4H-SiC, defect pair of a chlorine substitutional on carbon and hydrogen at an interstitial site (Cl_C–Hᵢ), in its lowest form at each charge by HSE06 (remark: its two charges lie on unlike sites or axes; not checked against measurements) → charge-state transition level (+1/0) referenced to the VBM 2.56 eV, linear pressure coefficient of ε(+1/0) − E_VBM 4 meV/GPa, pressure coefficient of the (+1/0) transition level relative to the conduction band, as depth below the CBM -2 meV/GPa
Hf1 O2 (Pca2₁), hydrogen at an interstitial site (Hᵢ), in its lowest form at each charge by HSE06 (remark: not checked against measurements) → charge-state transition level (+1/-1) referenced to the VBM 4.06 eV, linear pressure coefficient of ε(+1/-1) − E_VBM 4 meV/GPa, pressure coefficient of the (+1/-1) transition level relative to the conduction band, as depth below the CBM 4 meV/GPa
substitutional Nb on the Mo site in freestanding 2H-MoS₂ monolayer by HSE06 (remark: such values missed their lab check) → charge-state transition level (+1/0) referenced to the VBM -0.19 eV, charge-state transition level (+1/0) under the CBM 2.41 eV, absolute (+1/0) transition level (vacuum level = 0) -6.56 eV, charge-state transition level (0/-1) referenced to the VBM 0.66 eV, charge-state transition level (0/-1) under the CBM 1.57 eV, absolute (0/-1) transition level (vacuum level = 0) -5.72 eV
α-Si₃N₄ (P31c), barium substitutional on silicon (Ba_Si), on the 6c site with 4 N neighbours at a mean 1.74 Å by DD-RSH-CAM (remark: a charge may not be stable) → charge-state transition level (0/-1) referenced to the VBM 3.46 eV, charge-state transition level (0/-1) under the CBM 3.79 eV, charge-state transition level (-1/-2) referenced to the VBM 3.60 eV, charge-state transition level (-1/-2) under the CBM 3.65 eV